wurtzite aluminium nitride (P6₃mc), defect pair of Si substituting for Al and Hf substituting for Al, charge +1, spin 1/2, about C1 symmetry, nucleus: Al with 4 N at 1.88 to 1.91 Å, 5.33 Å from the atom with the most spin
functional: PBEsol on HSE06 geometries
remark: sensitive to the k-mesh; rough, as it's sensitive to the k-mesh; the isotropic part lacks core polarization
²⁷Al Fermi contact coupling A_iso: 24.1 MHz
²⁷Al anisotropic hyperfine constant b (A∥ = a + 2b): 0.67 MHz

alpha-Al2O3 (R-3c), vanadium (V, which isn't a vacancy) on Al's site, charge -1, spin 3/2, about C3 symmetry, nucleus: Al with 6 O at 1.80 to 2.00 Å, 3.23 Å from the atom with the most spin, mean of 3 alike
functional: HSE06
remark: the isotropic part lacks core polarization
²⁷Al Fermi contact coupling A_iso: 3.61 MHz
²⁷Al anisotropic hyperfine constant b (A∥ = a + 2b): 0.61 MHz